DFT results

Task: estimate the DD-PBE0 result for rhombohedral ordered AgMg0.5Hg0.5F3 (space group R-3, No. 148).
Answer: computed bandgap energy 4.74 eV